* ScSbTi4O11 in No. 8: r²SCAN (remark: doubtful: a label or description may not fit the structure that was computed) lattice constant a 14.90 Å
* Ca4AuCu in I422, -2% biaxial strain in the (001) plane: r²SCAN lattice constant a 7.086 Å, length of lattice vector c 6.755 Å, density 4.120 g/cm3, average nearest-neighbor distance ⟨d_NN⟩ 3.095 Å, minimum distance from Cu to its nearest neighbors 3.095 Å, d_max from Cu to its first coordination shell 3.378 Å
* P4Te3 in No. 166, pressure: 1.5 GPa: r²SCAN+D3(BJ) lattice constant a 3.793 Å, length of lattice vector c 36.18 Å, density 5.599 g/cm3, average nearest-neighbor distance ⟨d_NN⟩ 2.642 Å, average distance from the P site to its first coordination shell 2.656 Å
* CuGeF6 in P-1, -0.5% biaxial strain in the (001) plane: HSE06 lattice constant a 4.970 Å, cell length b 5.131 Å, length of lattice vector c 5.213 Å, density 4.164 g/cm3, average nearest-neighbor distance ⟨d_NN⟩ 1.813 Å, minimum distance from Cu to its nearest neighbors 1.936 Å